{"formula": "reaction Ir(CO)(PH3)(g) → Ir(PH3)(g) + CO(g)", "xc": "PBE0-D3(BJ)//ωB97X-D3(BJ)", "remark": "not checked against measurements", "bond dissociation energy at 0 K [eV]": 2.58}
{"formula": "gas-phase dissociation GaMe3(AsH3) → GaMe3 + AsH3", "xc": "ωB97M-V//ωB97X-D3(BJ)", "remark": "not checked against measurements", "bond dissociation energy at 0 K [eV]": 0.20}